According to r2SCAN+D3(BJ), a (112̄0)-oriented surface of Hf₂ZnC [R3̄m] (d_slab = 9.7 Å) has a surface energy of 2.71 J/m^2.